Calculations on an extra Br atom in amorphous Ti37Al27C36 (in one cell, at the highest saddle of the easiest endless path, with nearby atoms Al 2.35, Ti 2.44, Al 2.60, Ti 2.64, Al 2.69 Å away) with r²SCAN (remark: a learned potential made the glass; no mode is imaginary here, as the unstable one also moves the host) yield a vibrational frequency of Br in the fixed host (lowest of three modes) of 114 cm⁻¹, a vibrational frequency of Br in the fixed host (middle of three modes) of 140 cm⁻¹ and a vibrational frequency of Br in the fixed host (highest of three modes) of 229 cm⁻¹.

Calculations on an extra Br atom in amorphous Ta2N (in one cell, at the most stable site, with nearby atoms Ta 2.61, Ta 2.63, Ta 2.71, Ta 2.75, Ta 2.76, N 2.89 Å away) with r²SCAN (remark: a most stable site has a host atom moved to another place, and a lower one may have been missed; a learned potential made the glass) yield a vibrational frequency of Br in the fixed host (lowest of three modes) of 118 cm⁻¹, a vibrational frequency of Br in the fixed host (middle of three modes) of 186 cm⁻¹ and a vibrational frequency of Br in the fixed host (highest of three modes) of 202 cm⁻¹.